Computed values

| Compound | Symmetry | Case | Theory | Remark | Result |
|---|---|---|---|---|---|
| amorphous HfO2 film on amorphous Al2O3 | - | O atom (bonded to 3 Al at 1.78 to 1.91 Å; 5.5 Å into the amorphous Al2O3 from the interface) in a stack | HSE06 ΔSCF | atoms' shifts narrowly missed their lab check; one small model of the interface | O 1s binding energy shift relative to the average inside the amorphous Al2O3 0.09 eV |
| amorphous Ga-Zn oxide (Ga:Zn = 5:1) | - | O atom (neighbours Ga at 1.85 Å (which has 4 O), Ga at 1.90 Å (4 O), Ga at 1.94 Å (3 O); 2.88 Å from the defect) at an O vacancy (charge 0; the missing O was bonded to 2 Ga and 1 Zn; nearest metals Ga at 1.6 Å, Ga at 1.7 Å, Zn at 2.6 Å, Ga at 3.0 Å and Ga at 3.3 Å) | HSE06 ΔSCF on r2SCAN geometries | not checked against measurements; a learned potential made the glass | XPS chemical shift ΔE_b of the O 1s level relative to its mean in the defect-free film 0.47 eV |
| bare Ge(100) p(2×2) surface with tilted dimers | - | O atom (in C4H10AlO; bonded to C and Al, and to Ge of the surface) of the adsorbed product of the step AlMe2(OiPr) → AlMe(OiPr)* + Me*, coverage = 0.78/nm2 | HSE06 ΔSCF on r2SCAN+rVV10 geometries | not checked against measurements; the product may have lower forms | ΔE_B(O 1s) relative to gas-phase Al(CH3)2(OiPr) (O bonded to C and Al) 0.34 eV |
| Si(001)–SiO2 interface model 3 | - | O atom (bonded to 2 Si at 1.62 to 1.63 Å with an angle of 146°; 2.3 Å from the defect's centre; 4.5 Å into the amorphous SiO2 from the interface) at an O vacancy (charge 0; 5.6 Å into the amorphous SiO2 from the interface) in a stack | r2SCAN ΔSCF on HSE06 geometries | atoms' shifts narrowly missed their lab check; one small model of the interface | O 1s CLS vs. the same atom with the defect absent -0.08 eV |
| orthorhombic-phase (100) Hf0.5Zr0.5O2 on top of a-SiO2 | - | O atom (bonded to 1 Si at 1.60 Å and 1 Hf at 2.00 Å with an angle of 127°; 2.9 Å from the defect's centre; 1.2 Å into the amorphous SiO2 from the interface) at an O vacancy with added N (charge -1; 0.8 Å into the orthorhombic Hf0.5Zr0.5O2 from the interface) in a stack | HSE06 ΔSCF | atoms' shifts narrowly missed their lab check; one small model of the interface; the alloy is an ordered stand-in; includes this model's interface dipole | chemical shift of the O 1s line relative to its mean in defect-free orthorhombic Hf0.5Zr0.5O2 -0.26 eV |
| zircon-type HfSiO4 | - | silicon–boron complex (Si_Hf–B_Si), charge -1, atom: O with 1 B at 1.45 Å and 2 Hf at 2.11 to 2.19 Å, 1.4 Å from the defect | r2SCAN ΔSCF | such values missed their lab check | O 1s core-level binding energy shift from the defect-free crystal -0.74 eV; O 1s initial-state CLS vs. defect-free bulk -0.66 eV; final-state term of the O 1s CLS (referenced to the defect-free bulk) -0.08 eV |
| a-InGaZnO (In:Ga:Zn = 1:3:6) | - | O atom (neighbours Ga at 1.86 Å (which has 5 O), Zn at 1.87 Å (4 O), Zn at 1.91 Å (4 O); 2.98 Å from the defect) at an O vacancy (charge +2; the missing O was bonded to 1 Ga and 3 Zn; nearest metals Zn at 1.7 Å, Ga at 2.3 Å, Ga at 2.6 Å, Zn at 2.8 Å and Zn at 2.8 Å) | LAK ΔSCF on r2SCAN geometries | not checked against measurements; a learned potential made the glass; includes a lasting rearrangement of the glass; without the cell's charged background, about 0.2 eV higher per unit of positive charge | XPS chemical shift ΔE_b of the O 1s level relative to its mean in the defect-free film -0.42 eV |
| α-cristobalite SiO2(101) slab terminated by 2.4 Me3SiO and 2.4 OH groups per nm² of surface | - | O atom (in a molecule with no bond to the surface; bonded to H and C; accepting an H bond from O, donating an H bond to O) of intact adsorbed BuOH, coverage = 0.61/nm2 | PBEsol ΔSCF on r2SCAN+rVV10 geometries | not checked against measurements; one of several forms of this termination | core-level O 1s binding-energy shift (relative to O bonded to H and C in gaseous BuOH) -1.22 eV |
| monoclinic ZrO2 | P21/c | Ga on Zr's site next to Ga on Zr's site, charge 0, atom: O with 1 O at 1.50 Å, 1 Ga at 1.91 Å and 1 Zr at 2.78 Å, 1.9 Å from the defect | r2SCAN ΔSCF | such values missed their lab check | O 1s core-level shift relative to the same site in the perfect crystal 2.31 eV; O 1s binding energy minus its site-averaged value in the defect-free lattice 2.09 eV; initial-state component of the oxygen 1s XPS chemical shift, referenced to the same crystallographic site in the defect-free host 2.21 eV; final-state term of the O 1s CLS (referenced to the equivalent site in the defect-free bulk) 0.10 eV |
| argutite (GeO2) | - | osmium atom occupying a germanium lattice site (Os_Ge), charge +2, atom: O with 1 Os at 1.87 Å and 2 Ge at 1.98 Å, 1.9 Å from the defect | r2SCAN ΔSCF | such values missed their lab check; less sure, as charge may have moved towards the hole | O 1s core-level binding energy shift from the defect-free crystal 1.18 eV; final-state term of the O 1s CLS (referenced to the defect-free bulk) -0.87 eV |
| Ru(0001) with 1 ML of H in fcc sites | - | O atom (bonded to S) of intact adsorbed SO2, coverage = 0.99/nm2 | r2SCAN ΔSCF on r2SCAN+rVV10 geometries | not checked against measurements; a bond of the surface opens | O 1s binding energy shift relative to O bonded to S in gas-phase SO2 (work function of the adsorbate-free surface added) -4.84 eV; O 1s BE shift, initial-state part (adsorbate-free surface WF added, reference: O bonded to S in gas-phase SO2) -1.33 eV; O 1s BE shift due to final-state effects, referenced to O bound to S in SO2 vapor (WF of the adsorbate-free surface added to the BE) -3.51 eV |
| zinc blende InP | - | tin–oxygen complex (Sn_In–O_P), charge 0, atom: O with 3 In at 2.17 Å, part of the defect | HSE06 ΔSCF on r2SCAN geometries | such values missed their lab check; one k-point can split like atoms by about 0.3 eV | O 1s binding energy minus that of oxygen substituting for phosphorus in charge state +1 -1.12 eV |